DFT results

compound	system	method	remark	result
sigma-5 (310)[001] symmetric tilt grain boundary in fcc Rh with Mo impurity	one solute atom per 0.91 nm²	r²SCAN	not checked against measurements	solute energy at the most stable free-surface site on either side of the fracture, relative to substitutional solution in bulk Rh (negative = segregates) -0.32 eV
interfacial Cl in the Rh(111)/N-TiN(111) coincidence interface (N-terminated TiN)	one solute atom per 1.00 nm², matched at 16:13 surface cells, rotated by 13.9°, TiN strained by -0.4% and -0.4%	r²SCAN	not checked against measurements; an idealized interface, with no sites tried inside the TiN; the host has moments that may be an artifact	ΔE<sub>seg</sub> (free surface) for a solute moving from a bulk Rh substitutional site onto the Rh fracture surface, negative if bound -5.00 eV
Si at the coincidence interface of Rh(111) with Si-terminated 3C-SiC(111)	one solute atom per 0.75 nm², matched at 4:3 surface cells, rotated by 30°, SiC strained by 0.7% and 0.7%	r²SCAN	not checked against measurements; an idealized interface, with no sites tried inside the SiC; the conductor would break within itself first; includes a transfer of charge that parted faces wouldn't have	surface segregation energy, substitutional solute in bulk Rh to the SiC fracture surface, negative if bound 0.45 eV
molybdenum at the coincidence-lattice interface of rhodium (111) with the aluminum-terminated (0001) face of α-phase Al<sub>2</sub>O<sub>3</sub>	one solute atom per 0.75 nm², matched at 3:1 surface cells, rotated by 30°, Al2O3 strained by -2.2% and -2.2%	r²SCAN	not checked against measurements; an idealized interface, with no sites tried inside the Al2O3; the cell's two interfaces act on each other across the thin layer; the host has moments that may be an artifact	ΔE<sub>seg</sub> (free surface) for a solute moving from a bulk Rh substitutional site onto the Rh fracture surface, negative if bound -0.36 eV
Si at the Rh(111)/TaN(0001) coincidence interface with Ta-terminated WC-type TaN	one solute atom per 1.00 nm², matched at 16:13 surface cells, rotated by 13.9°, TaN strained by 1.5% and 1.5%	r²SCAN	not checked against measurements; an idealized interface, with no sites tried inside the TaN; the host has moments that may be an artifact; the conductor would break within itself first	ΔE<sub>seg</sub> (free surface) for a solute moving from a bulk Rh substitutional site onto the Rh fracture surface, negative if bound -0.62 eV
Ru at the Rh(111)/β-Si<sub>3</sub>N<sub>4</sub>(0001) coincidence interface	one solute atom per 1.56 nm², matched at 25:3 surface cells, rotated by 30°, Si3N4 strained by 2% and 2%	r²SCAN	not checked against measurements; an idealized interface, with no sites tried inside the Si3N4; the host has moments that may be an artifact; includes a transfer of charge that parted faces wouldn't have	surface segregation energy, substitutional solute in bulk Rh to the Si<sub>3</sub>N<sub>4</sub> fracture surface, negative if bound 2.09 eV
Si impurity at a coherent Rh(111)–Ru(0001) interface	one solute atom per 0.75 nm², matched at 1:1 surface cells, rotated by 0°, Ru strained by -0.6% and -0.6%	r²SCAN	not checked against measurements; an idealized interface, with no sites tried inside the Ru; the host has moments that may be an artifact; the conductor would break within itself first	solute energy on the Ru cleavage surface minus that on a substitutional site in bulk Rh (negative means segregation) 0.45 eV
Rh(111)/bcc Ta(110) CSL heterointerface containing Cu	one solute atom per 0.75 nm², matched at 6:5 surface cells, rotated by 19.5°, Ta strained by -0.4% and -2.4%	r²SCAN	not checked against measurements; an idealized interface, with no sites tried inside the Ta; the host has moments that may be an artifact; the conductor would break within itself first	ΔE<sub>seg</sub> (free surface) for a solute moving from a bulk Rh substitutional site onto the Rh fracture surface, negative if bound -0.36 eV